Calculated properties

- L10 FeNi [P4/mmm], (101) surface: DFT-r2SCAN specific surface energy 2.3 J m⁻²
- K2PdH6 [Fm-3m, no. 225]: r2SCAN+rVV10 mass density 2.42 g/cm3, energy relative to competing phases -25 meV/atom, cohesive energy of the solid 2.55 eV/atom
- BaCu2Zn9 [I41/amd, no. 141]: linear response in r2SCAN electron-phonon interaction constant λ 0.36
- NbSbO5 [Imma, no. 74]: DFT-HSE06 heat of formation -2.0 eV/atom
- Li2MgGa [F-43m], (100) surface: DFT-PBEsol specific surface energy 0.9 J m⁻²
- NbGa2Al [I4/mmm, no. 139]: DFT-r2SCAN r2SCAN electron-phonon resistivity at room temperature in the lowest-resistivity direction, including any SOC correction 15.40 uOhm cm
- V6ReFe3 [R-3m, no. 166]: DFT-r2SCAN largest atomic magnetic moment 2.39 μB, magnetization 0.00 T, modulus of the electron spin polarization P(EF) 0.00 %
- RhPTe [P213, no. 198], temperature: 600, doping: 21: DFT-r2SCAN Nv*K* (n-type, n = 10²¹ cm⁻³, T = 600 K) 4.7, n-type PF_best/PF_worst at 600 K and the optimal doping for the best axis 1.0, p-type Fermi surface complexity factor Nv*K* (10²¹ cm⁻³, 600 K) 5.6, p-type power factor anisotropy at 600 K (best-axis peak over worst-axis value at the same doping) 1.0